Simulation summary

The reaction O-Ti(NMe2)3* → O-Ti(NMe2)(NMeCH2)* + HNMe2 (hydrogen transfer between ligands; following O-H* + Ti(NMe2)4 → O-Ti(NMe2)3* + HNMe2; the grafted Ti is bonded to one O of the surface) on OH-terminated anatase TiO2(001) with 4.7 terminal OH groups per nm² (1.28 nm² simulation cell) was studied in r²SCAN+rVV10 (remark: the starting surface has a lower form), where its length of the new Ti-C bond in the product equals 2.05 Å.